| compound | space group | case | theory | remark | result |
|---|---|---|---|---|---|
| monoclinic HfZrO4 | Pc | complex of hafnium-site titanium and hafnium-site aluminum (Ti(Hf)–Al(Hf)), chemically ordered alloy | DFT-HSE06 | Al_Hf–Ti_Hf(+1) can rearrange into a lower defect; Al_Hf–Ti_Hf can rearrange into a lower defect; the host may rearrange around Al_Hf–Ti_Hf(+1) | (+1/0) level relative to the valence band maximum 0.63 eV; donor ionization energy (+1/0) 4.96 eV |
| orthorhombic La2NiRh2 | Cmce | (001) slab, terminated by half a plane of La over Ni and, on the other side, terminated by half a plane of La over 2 Rh | DFT-r2SCAN | - | average surface energy 1.27 J/m^2; isotropic part of the mean tensile surface stress 1.6 N/m |
| rhombohedral Ga7Se10 | R32 | - | r²SCAN+rVV10 with HSE06 band edges | - | p-type pinning level above the valence band edge 0.34 eV; n-type Fermi-level limit below the conduction band edge 0.54 eV |
| monoclinic C16H12CdCl2N4O2 | C2/c | (100) slab, terminated by Cl over Cd, from the bulk band edges | DFT-HSE06 | - | ionization potential (IP) 8.13 eV |
| hexagonal Na3P | P63/mmc | (0001) surface, ending in Na over NaP, from the bulk band edges | DFT-r2SCAN | - | ionization potential (IP) 2.74 eV |
| monoclinic Sc6GeS5 | C2/m | - | DFT-r2SCAN | - | Sc–Ge nearest-neighbor distance 2.62 angstrom; Sc–S nearest-neighbor distance 2.63 angstrom |
| AgMgNiF6 | C2/c | (001) surface, ending in Ag over 3 F, from the bulk band edges | DFT-HSE06 | - | ionization potential (IP) 7.69 eV |
| monoclinic MnTiO4 | P21/c | (010) slab, terminated by 2 O over MnTi | r²SCAN+U | - | local magnetic moment of the topmost Mn atoms 2.47 μ_B |
| cubic FeIr3 | Pm-3m | dilute Cu impurity | DFT-r2SCAN | it replaces Ir; with a chemical potential of -0.03 eV for the replaced atom | solution enthalpy referenced to the pure solute element 0.27 eV |
| orthorhombic BaCaV2O7 | Pnma | (101) slab, terminated by half a plane of O over O, VO, O, BaVO2, half a plane of O and O, from the bulk band edges | DFT-r2SCAN | - | ionization potential (IP) 8.47 eV |
| monoclinic BaAgScSe3 | P21/m | hydrogen interstitial (H(i)) | DFT-HSE06 | - | (+1/-1) level relative to the valence band maximum 0.95 eV; (+1/-1) level's depth below the conduction band minimum 0.47 eV |
| Ca2Bi2O7 | Imma | Ca migration by the interstitial mechanism, charge: 2, path: the easiest | r²SCAN on a learned potential's paths | - | migration energy ΔE_m 0.40 eV |
| orthorhombic LaYO3 | - | vacant oxygen site (Vac(O)), crystallographic site 8d, x/a = 0.19, y/b = 0.57, z/c = 0.69 | DFT-HSE06 | further charges may be stable | ZPL energy for hole capture by the +1 charge state 3.31 eV; reorganisation energy λ for hole capture by a centre of charge +1 0.96 eV; average phonon energy ⟨ħω⟩ for hole trapping at a defect of charge +1 47 meV; Huang–Rhys factor (lower bound) for hole capture in the +1 charge state 20.4; classical energy barrier for hole capture by multiphonon emission at charge +1 1.44 eV; E_em (radiative h⁺ capture, initial charge +1) 2.35 eV |
| CuAu-ordered GaAlN2 | P-4m2 | O on N's site, in the growth that favours it most | r²SCAN with HSE06 band edges | further charges may be stable | formation energy for E_F in the middle of the band gap 0.29 eV |
| monoclinic Cs3AlGe2O7 | C2/c | (110) slab, terminated by half a plane of Cs4O2 over Ge, from the bulk band edges | DFT-HSE06 | - | electron affinity -0.42 eV |
| monoclinic ZrSi2O6 | C2/c | vacant oxygen site (Vac(O)), Wyckoff site 8f, x = 0.14, y = 0.5, z = 0.96 | r²SCAN with HSE06 band edges | further charges may be stable | ZPL energy for hole capture by the -1 charge state 6.25 eV; reorganisation energy λ for hole capture by a centre of charge -1 1.32 eV; average phonon energy ⟨ħω⟩ for hole trapping at a defect of charge -1 71 meV; Huang–Rhys factor (lower bound) for hole capture in the -1 charge state 18.5; classical energy barrier for hole capture by multiphonon emission at charge -1 4.62 eV; E_em (radiative h⁺ capture, initial charge -1) 4.93 eV |
| Sr3HfTi2O9 | P-3m1 | (01-11) surface, ending in Sr3O3 over HfTi2O6, from the bulk band edges | DFT-r2SCAN | - | ionization potential (IP) 4.10 eV |
| monoclinic Ge3SeS2 | P21/m | sulfur-site fluorine (F(S)), Wyckoff 2e, x = 0.95, y = 0.25, z = 0.61 | DFT-HSE06 | - | (+1/-1) level relative to the valence band maximum 0.55 eV; (+1/-1) level's depth below the conduction band minimum 0.35 eV |
| orthorhombic Cd2ZnS3 | Imm2 | vacant sulfur site (Vac(S)), 2b (0, 0.5, 0.72) | DD-RSH-CAM | further charges may be stable | (+2/0) level relative to the valence band maximum 1.92 eV; (+2/0) level's depth below the conduction band minimum 1.04 eV |
| YV2Al20 | Fd-3m | (100) surface, ending in 2 Al over YAl4 | DFT-r2SCAN | - | WF 4.20 eV |
| monoclinic BaPd(PO4)2 | C2/m | hydrogen interstitial (H(i)) | DD-RSH-CAM | further charges may be stable | (+1/0) level relative to the valence band maximum 2.49 eV; donor ionization energy (+1/0) 1.87 eV |
| tetragonal Ag2GaAlS4 | I-4 | aluminum-site magnesium (Mg(Al)) | DFT-HSE06 | further charges may be stable | acceptor ionization energy (0/-1) 0.39 eV; (0/-1) level's depth below the conduction band minimum 2.32 eV |
| trigonal CaPtF6 | P-31c | (11-20) slab, terminated by F over 2 F, from the bulk band edges | DFT-r2SCAN | - | ionization potential (IP) 8.15 eV |
| trigonal MnFeGe | P-3m1 | dilute P impurity | DFT-r2SCAN | it replaces Ge; with a chemical potential of -0.2 eV for the replaced atom | solution enthalpy referenced to the pure solute element -0.94 eV |
| NaLaNiWO6 | P21/m | (100) surface, ending in 2 O over O and Na | r²SCAN+U | - | energy of filled surface states above the top of the valence band 0.28 eV; onset of empty surface states below the bulk CB edge 0.87 eV; isotropic part of the surface stress tensor (positive for tension) 0.3 N/m |
| orthorhombic Li2CdSnS4 | Pmn21 | vacant lithium site (Vac(Li)) | DFT-HSE06 | further charges may be stable | (+3/+1) level relative to the valence band maximum 0.41 eV; (+3/+1) level's depth below the conduction band minimum 2.66 eV; (+1/-1) level relative to the valence band maximum 0.65 eV; (+1/-1) level's depth below the conduction band minimum 2.42 eV |
| rhombohedral Al8C3N4 | R-3m | neutral vacant carbon site (Vac(C)), Wyckoff 6c, x = 0, y = 0, z = 0.19, carbon-rich | DFT-r2SCAN | - | formation energy 0.06 eV |
| HfSiO4 | I41/amd | P on Si's site | DFT-HSE06 | some electrons of P_Si(-3) may be the host's own | total magnetic moment in charge state -3 0 μ_B |
| ZrGeTe4 | Cmc21 | F on Te's site, site 4a at 0 0.22 0.42 | r²SCAN+rVV10 with HSE06 band edges | further charges may be stable | (+1/0) level relative to the valence band maximum 0.72 eV; donor ionization energy (+1/0) 0.02 eV |
| tetragonal LaRuSi3 | I4mm | (101) slab, terminated by La over Si and, on the other side, terminated by Si over Si and Ru | DFT-r2SCAN | - | average surface energy 1.53 J/m^2; isotropic part of the mean tensile surface stress 1.7 N/m |
| monoclinic MgHf5N6 | C2/m | - | DFT-r2SCAN | - | formation energy from the elements -1.83 eV/atom |
| Mg2CdSeS2 | Cmc21 | N on S's site | DFT-HSE06 | - | acceptor ionization energy (0/-1) 0.84 eV; (0/-1) level's depth below the conduction band minimum 2.60 eV |